Computed values

Compound  Case  Method  Remark  Result
CHC adlayer on the Al/Rh-terminated RhAl(110) surface  1.01 nm² of surface per periodic cell  optB88-vdW//rev-vdW-DF2  not checked against measurements; the surface itself rearranges; at best metastable in rev-vdW-DF2  mean formation energy per adsorbate (10.9 per nm², against CH4(g) and H2(g)) 4.19 eV
rhodium (211) surface with adsorbed SiH  1.07 nm² of surface per periodic cell  r²SCAN+rVV10//rev-vdW-DF2  lies above a mixture of thinner and denser layers in rev-vdW-DF2; the slab's lower magnetic state isn't used  mean formation energy per adsorbate (13.1 per nm², against SiH4(g) and H2(g)) -1.79 eV
an adlayer of atomic Cu on Cu(111)  0.9 nm² cell  RPBE//rev-vdW-DF2  not checked against measurements  mean formation energy per adsorbate (1.1 per nm², against Cu(s)) 0.70 eV; mean formation energy per adsorbate (17.7 per nm², against Cu(s)) -0.01 eV; mean formation energy per adsorbate (21.1 per nm², against Cu(s)) 0.20 eV
molybdenum (111) surface with adsorbed CH3O  1.2 nm² of surface per periodic cell  optB88-vdW//rev-vdW-DF2  -  mean formation energy per adsorbate (0.8 per nm², against CH4(g), H2O(g) and H2(g)) -0.39 eV; mean formation energy per adsorbate (3.3 per nm², against CH4(g), H2O(g) and H2(g)) -0.45 eV; mean formation energy per adsorbate (5.8 per nm², against CH4(g), H2O(g) and H2(g)) -0.49 eV; mean formation energy per adsorbate (6.7 per nm², against CH4(g), H2O(g) and H2(g)) -0.48 eV; mean formation energy per adsorbate (8.3 per nm², against CH4(g), H2O(g) and H2(g)) -0.41 eV; mean formation energy per adsorbate (10.0 per nm², against CH4(g), H2O(g) and H2(g)) -0.18 eV